Compound  Symmetry  Case  Method  Remark  Result
Sr(Gd0.375Y0.625)2O4  Pnma, no. 62  randomly mixed alloy  r²SCAN  -  heat of formation -3.58 eV/atom
Ca3Zn3Te2O12 garnet  -  point defect V_Ca  HSE  -  E(2+/+) - E_VBM 0.31 eV; E_CBM - E(2+/+) 3.92 eV; E(−/2−) - E_VBM 1.26 eV; E_CBM - E(−/2−) 2.97 eV
zinc oxysulfate (Zn3O(SO4)2)  P21/m, no. 11  point defect V_Zn, Wyckoff position 2e at (0.37, 0.25, 0.26)  r2SCAN with HSE06 band edges  further charges may be stable  emission linewidth at 300 K for electron capture by the -1 charge state 0.66 eV
SrThBr6 (strontium thorium bromide)  Pmma, no. 51  point defect Se_Br, Wyckoff 4i, at 0.07 0 0.86 in direct coordinates  r2SCAN+rVV10 with HSE06 band edges  -  unpaired-spin count for q = +2 1; unpaired-spin count for q = +1 0.00; unpaired-spin count for q = 0 1; unpaired-spin count for q = -1 0.00
BaAsSe3  P21/c, no. 14  point defect N_Se, Wyckoff position 4e at (0.13, 0.19, 0.95)  r2SCAN+rVV10 with HSE06 band edges  -  E(+/0) - E_VBM 0.77 eV; E_CBM - E(+/0) 1.65 eV; E(0/−) - E_VBM 0.87 eV; E_CBM - E(0/−) 1.54 eV
CaPd5P2 (calcium palladium phosphide)  Immm, no. 71  (011) surface plane, top layer half a plane of Ca, then Pd  r²SCAN  -  E_vac − E_F 3.73 eV
Li8PbO6  R-3  Pb on Li's site, site 6c at 0 0 0.35  HSE  -  E(3+/+) - E_VBM 2.01 eV; E_CBM - E(3+/+) 2.07 eV
Sr2VO4Cl  Pbcm  (100) surface, ending in Cl over Sr, from the bulk band edges  HSE  -  conduction band minimum below the vacuum level 2.35 eV